La$_{2}$Ag$_{2}$SiAl (P3m1) was studied in DFT-r2SCAN, where its ρ equals 6.144 g/cm^3, its mean distance to the closest neighbouring atom equals 2.810 angstrom, its cell length a equals 4.497 angstrom, its lattice parameter c equals 8.464 angstrom and its mean bond length between the Al site and its 3 nearest neighbours equals 2.603 angstrom.

Within mBEEF, TiHfSi (P$\bar{6}$2m) is found to have a density of electronic states g(E) within roughly 0.2 eV on either side of the Fermi level of 0.521 states/eV per atom.

Within DFT-PBEsol, SnMnAg$_{2}$Se$_{4}$ (I$\bar{4}$2m) is found to have a lowest zone-centre optic mode frequency (negative when imaginary) of 33.51 1/cm.

Cu4As (I4/m) was studied in DFT-r2SCAN, where its average volume per atom equals 12.5 Å³ per atom.

Within DFT-PBEsol, SnSi$_{2}$Ge$_{3}$ (P3m1) (remark: without LO-TO splitting) is found to have a maximum zone-center phonon frequency (no LO-TO splitting) of 382 1/cm.

Within HSE06+D3(BJ), CuF$_{3}$ (C2/m) ((001) biaxial strain, ε = -1.6%) is found to have a calculated band gap of 3.78 eV.

WMoNaK$_{3}$O$_{8}$ (P3m1) (+0.5% [11$\bar{2}$0] uniaxial strain) was studied in DFT-PBEsol, where its average volume per atom equals 17.1 Å³ per atom.

Within DFT-HSE06, CsRbI$_{2}$O$_{6}$ (Pm) is found to have a formation energy per atom of -0.88 eV atom⁻¹.